DFT results

At the SevenNet-l3i5 (machine-learned potential) level, Ru3Ir2Co [P-3m1] shows an energy of formation of 0.10 eV per atom.

According to MS-B86bl, PdPtGe [P4/nmm] (remark: doubtful: it includes the strain energy of another functional's geometry) has an energy of formation of -0.51 eV per atom.

At the HSE06 level, ThCrS3 [Pnma] (remark: not the ground state; doubtful: it includes the strain energy of another functional's geometry) shows an energy of formation of -1.64 eV per atom.

At the PBEsol level, SrCuInS3 [P21/m] shows an energy of formation of -1.05 eV per atom.

At the r2SCAN level, Ca2GaGeAs [P21/m] shows an energy of formation of -0.82 eV per atom.

At the LDA level, CaZrP2O8 [C2/m] (remark: doubtful: it includes the strain energy of another functional's geometry) shows an energy of formation of -3.10 eV per atom.

According to LDA, CoGa2Al6 [P-62m] (remark: doubtful: it includes the strain energy of another functional's geometry) has an energy of formation of -0.21 eV per atom.

At the HSE06 level, MgPbSe2 [R3m] shows an energy of formation of -0.91 eV per atom.

At the PET-OMAD-S (machine-learned potential) level, Pb2SiGe7 [Imm2] shows an energy of formation of 0.15 eV per atom.

At the r2SCAN level, ZrNbSi [Pnma] shows an energy of formation of -0.81 eV per atom.

According to r2SCAN-L, PuAs [Fm-3m] (remark: doubtful: it includes the strain energy of another functional's geometry) has an energy of formation of -1.37 eV per atom.

At the r2SCAN level, Ag2B2TeSe3 [P1] shows an energy of formation of -0.05 eV per atom.

According to r2SCAN+D3(BJ), Sb4SSeTe4 [Cm] has an energy of formation of -0.16 eV per atom.

At the LDA level, Sr2NbO4 [I4/mmm] (remark: doubtful: it includes the strain energy of another functional's geometry) shows an energy of formation of -3.21 eV per atom.

According to LDA, LuWN3 [R3c] (remark: doubtful: it includes the strain energy of another functional's geometry) has an energy of formation of -1.28 eV per atom.

At the LDA level, PdCu19 [P4/mmm] (remark: doubtful: it includes the strain energy of another functional's geometry) shows an energy of formation of -0.01 eV per atom.

According to N12, YCu2As2 [P-3m1] (remark: doubtful: it includes the strain energy of another functional's geometry) has an energy of formation of -0.56 eV per atom.

At the MACE-MPA-0 (machine-learned potential) level, Co8Sn [I4/mmm] shows an energy of formation of 0.05 eV per atom.

According to vdW-DF-cx, Cu4LaSb3O4S2Se2 [I4mm] (remark: doubtful: it includes the strain energy of another functional's geometry) has an energy of formation of -1.05 eV per atom.

At the HSE06 level, VW3N4 [Imm2] (remark: doubtful: it includes the strain energy of another functional's geometry) shows an energy of formation of -0.38 eV per atom.

According to r2SCAN, Ba4CaZn [P4/mmm] has an energy of formation of -0.04 eV per atom.

According to HSE06, AuSn2 [C2/c] (remark: doubtful: it includes the strain energy of another functional's geometry) has an energy of formation of -0.02 eV per atom. In experiments on AuSn2 (Pbca), the formation enthalpy is -10.14 kcal/mol, or -0.1466 eV/atom (298.15 K).

According to optPBE-vdW, Zr3GaSe [Cmcm] has an energy of formation of -0.71 eV per atom.

At the PET-MAD-S 1.6 (machine-learned potential) level, BiSbSi3S9 [P63] shows an energy of formation of -0.53 eV per atom.

According to PET-MAD-S 1.6 (machine-learned potential), NbWCl8 [C2] (remark: doubtful: it includes the strain energy of another functional's geometry) has an energy of formation of -1.29 eV per atom.

At the HSE06 level, La8P3NS3 [R-3m] (remark: doubtful: it includes the strain energy of another functional's geometry) shows an energy of formation of -1.85 eV per atom.

At the HSE06 level, CuCd2GaS4 [I-42m] shows an energy of formation of -0.71 eV per atom.

According to PBEsol, La4Sn3PbO4 [I4mm] has an energy of formation of -2.23 eV per atom.

According to PET-OMAD-S (machine-learned potential), PbCdSnTe3 [Imm2] has an energy of formation of -0.31 eV per atom.

At the r2SCAN level, Y8C2BiSb3 [Amm2] shows an energy of formation of -0.97 eV per atom.

According to SevenNet-0 (machine-learned potential), Mg2Hf3TiO10 [Cm] has an energy of formation of -3.27 eV per atom.

According to PET-MAD-S 1.6 (machine-learned potential), Ta5NbS8 [Pm] has an energy of formation of -1.22 eV per atom.